DFT results

crystal  space group  theory  result
ZnIrPt₂  Cmmm  rSCAN  density of states within about 0.2 eV of the Fermi level 0.672 states/eV per atom; mean Fermi velocity 5.702 10⁵ m/s
GeSiCSn  R3m  DFT (LDA)  density of states within about 0.2 eV of the Fermi level 0.043 states/eV per atom